Computed values

Task: estimate the ωB97M-V without VV10//ωB97X-D3(BJ) result for gaseous GaH2(NiPr2) (name: (diisopropylamido)dihydridogallium).
Answer: μ 0.98 D

Q: What does ωB97M-V without VV10//ωB97X-D3(BJ) give for gaseous Ir(Me-amd)(CO) (name: carbonyl(N,N'-dimethylacetamidinato)iridium)?
A: The μ is 4.59 D.

Q: What does PBE0-D3(BJ) give for gaseous Zr(NHtBu)(OMe)3?
A: The electric dipole moment is 0.14 D, the energy of the highest occupied molecular orbital is -6.26 eV, the calculated frontier orbital energy gap is 5.94 eV, the zero-point energy (ZPE) is 685.2 kJ/mol, the standard entropy S° at 298 K is 609 J/(mol K) and the calculated harmonic wavenumber of the strongest IR absorption band is 1210 1/cm.

Task: estimate the PBE0-D3(BJ) result for gaseous [AlEtCl2]2.
Answer: electric dipole moment 0.01 D, energy of the highest occupied molecular orbital -8.05 eV, calculated frontier orbital energy gap 7.46 eV, zero-point energy (ZPE) 361.1 kJ/mol, standard entropy S° at 298 K 533 J/(mol K) and calculated harmonic wavenumber of the strongest IR absorption band 507 1/cm

Q: What does scalar-relativistic r2SCAN give for a two-atom system of uncharged O and Bi in free space (lowest state found, a positive value means Bi is the positive end of the dipole)?
A: The dipole moment with the atoms 1.1 Å apart is -2.48 D, the dipole moment with the atoms 1.2 Å apart is -1.13 D, the dipole moment with the atoms 1.3 Å apart is -0.05 D, the dipole moment with the atoms 1.4 Å apart is 0.84 D, the dipole moment with the atoms 1.5 Å apart is 1.61 D and the dipole moment with the atoms 1.6 Å apart is 2.27 D.

Task: estimate the scalar-relativistic r2SCAN result for a two-atom system of uncharged O and Sr in free space (lowest state found, a positive value means Sr is the positive end of the dipole).
Answer: dipole moment with the atoms 0.15 Å apart 0.64 D, dipole moment with the atoms 0.2 Å apart 0.48 D, dipole moment with the atoms 0.25 Å apart -0.31 D, dipole moment with the atoms 0.3 Å apart -0.03 D, dipole moment with the atoms 0.35 Å apart 0.04 D and dipole moment with the atoms 0.4 Å apart 2.16 D

Q: What does PBE0-D3(BJ) give for gaseous TiF4(NMe3)?
A: The electric dipole moment is 5.26 D, the energy of the highest occupied molecular orbital is -8.53 eV, the calculated frontier orbital energy gap is 6.33 eV, the zero-point energy (ZPE) is 350.4 kJ/mol, the standard entropy S° at 298 K is 430 J/(mol K) and the calculated harmonic wavenumber of the strongest IR absorption band is 754 1/cm.

Task: estimate the ωB97X-D3(BJ) result for gaseous ZrF3I.
Answer: dipole moment μ 0.18 D